DFT results

transition-state theory on ωB97M-V//r²SCAN+rVV10 predicts that tricarbonyl(trimethylenemethane)ruthenium adsorbed on a full inhibitor layer of (dimethylamino)dimethyl(3,3,3-trifluoropropyl)silane (bound by SiMe2(C2H4CF3)(NMe2) + H* → SiC5H10F3* + C2H7N; 2.1 per nm²), less one molecule per cell, on amorphous SiO₂ surface with an OH density of 4.1 nm⁻² (A = 1.45 nm² per cell) (remark: not checked against measurements; one patch of a glass that a learned potential made; the slab has a lower form; with estimated vibrations) has a Arrhenius activation energy of molecular desorption (250 °C) of 0.64 eV, a log10 of the rate constant of molecular desorption in s⁻¹ (150 °C) of 10.0, a log10 of the rate constant of molecular desorption in s⁻¹ (250 °C) of 11.4 and a log10 of the rate constant of molecular desorption in s⁻¹ (350 °C) of 12.4.

transition-state theory on optB88-vdW//r²SCAN+rVV10 gives dicarbonyl(methylcyclopentadienyl)(nitrosyl)molybdenum adsorbed on a full inhibitor layer of butanethiol (bound by BuSH → C4H9S* + ½ H2; 6.1 per nm²), less one molecule per cell, on bare W(110) surface (A = 1.48 nm² per cell) (remark: not checked against measurements; it binds more strongly between the inhibitors; the reference layer relaxed to a lower form; with estimated vibrations) a Arrhenius activation energy of molecular desorption (250 °C) of 0.73 eV, a log10 of the rate constant of molecular desorption in s⁻¹ (150 °C) of 9.2, a log10 of the rate constant of molecular desorption in s⁻¹ (250 °C) of 10.9 and a log10 of the rate constant of molecular desorption in s⁻¹ (350 °C) of 12.0.

transition-state theory on optB88-vdW//r²SCAN+rVV10 predicts that MoO2Cl2 adsorbed on aminated monoclinic HfO₂(001) surface with 3.8 NH₂ and 3.8 OH groups per nm² (all in bridging sites) (A = 1.06 nm² per cell) (remark: not checked against measurements; the slab has a lower form) has a Arrhenius activation energy of molecular desorption (250 °C) of 1.57 eV, a log10 of the rate constant of molecular desorption in s⁻¹ (150 °C) of -0.8, a log10 of the rate constant of molecular desorption in s⁻¹ (250 °C) of 2.8, a log10 of the rate constant of molecular desorption in s⁻¹ (350 °C) of 5.3 and a log10 of the rate constant of molecular desorption in s⁻¹ (450 °C) of 7.0.

transition-state theory on r²SCAN+rVV10 predicts that tetrakis(dimethylamido)hafnium adsorbed on a full inhibitor layer of phenol (bound by phenol → C6H5O* + ½ H2; 2.5 per nm²) on bare Ru(0001) (1.57 nm² cell) (remark: not checked against measurements; with estimated vibrations) has a Arrhenius activation energy of molecular desorption (250 °C) of 0.82 eV, a log10 of the prefactor of molecular desorption in s⁻¹ (250 °C) of 19.1, a log10 of the rate constant of molecular desorption in s⁻¹ (150 °C) of 9.4, a log10 of the rate constant of molecular desorption in s⁻¹ (250 °C) of 11.2 and a log10 of the rate constant of molecular desorption in s⁻¹ (350 °C) of 12.5.

transition-state theory on rev-vdW-DF2//r²SCAN+rVV10 predicts that tricarbonyl(trimethylenemethane)ruthenium adsorbed on a full inhibitor layer of imidazole (bound by imidazole → C3H3N2* + ½ H2; 3.9 per nm²), less one molecule per cell, on bare TiN(100) (1.78 nm² cell) (remark: not checked against measurements; with estimated vibrations) has a Arrhenius activation energy of molecular desorption (250 °C) of 1.05 eV, a log10 of the rate constant of molecular desorption in s⁻¹ (150 °C) of 6.9, a log10 of the rate constant of molecular desorption in s⁻¹ (250 °C) of 9.3 and a log10 of the rate constant of molecular desorption in s⁻¹ (350 °C) of 10.9.